Simulation summary

r²SCAN gives the Co₂₈Ni (100) surface in I4̄3m (remark: on (100), with the saddle 0.64 eV below the gas) a r2SCAN E_act for surface dissociation of H₂S (gas-phase initial state) of 0.00 eV.
r²SCAN gives a (011̄2)-oriented surface of keithconnite (Pd₂₀Te₇) (remark: on (01−12), with the saddle 0.72 eV below the gas) a r2SCAN E_act for surface dissociation of H₂S (gas-phase initial state) of 0.00 eV.
r²SCAN gives the YNi₃P₃ (001) surface in I4/mmm (remark: on (001), nearest to P) a r2SCAN E_act for surface dissociation of H₂S (gas-phase initial state) of 0.10 eV, a kinetic barrier to dissociation of surface-bound H₂S with the r2SCAN meta-GGA of 0.22 eV and a r2SCAN transition-state energy for H₂S dissociation of 0.1 eV.